First-principles data

Within r²SCAN+rVV10, β-gallium monoselenide (P63/mmc) is found to have a modulus of elasticity in shear of 20 GPa and a Young's modulus of 49 GPa.
MgGaO(BO3) (Pnma) was studied in DFT-r2SCAN, where its modulus of elasticity in shear equals 82 GPa and its Young's modulus equals 210 GPa.
Within r²SCAN+rVV10, BaNdGaO4 (P212121) is found to have a modulus of elasticity in shear of 56 GPa and a Young's modulus of 145 GPa.
Within DFT-r2SCAN, Mo3Pd (Pm-3n) is found to have a modulus of elasticity in shear of 83 GPa and a Young's modulus of 226 GPa.
La3Ta2N6 (I4/mmm) was studied in DFT-r2SCAN, where its modulus of elasticity in shear equals 91 GPa and its Young's modulus equals 231 GPa.
Cs2CdSnTe4 (I-42m) was studied in r²SCAN+rVV10, where its modulus of elasticity in shear equals 11 GPa and its Young's modulus equals 27 GPa.
cubic K2Sn2O3 was studied in r²SCAN+rVV10, where its modulus of elasticity in shear equals 21 GPa and its Young's modulus equals 50 GPa.
Within DFT-r2SCAN, Ti4O (P2/c) is found to have a modulus of elasticity in shear of 73 GPa and a Young's modulus of 189 GPa.